Calculated properties

According to DFT-LDA, a (11-20) slab of NaZrS2 (space group #166) (7.2 Å film) (remark: doubtful: it includes the strain energy of another functional's geometry) has a γ_surf of 0.94 J m⁻².
At the r2SCAN meta-GGA level, a (001) slab of Zr8Si (space group #139) (4.2 Å film) shows a γ_surf of 1.52 J m⁻².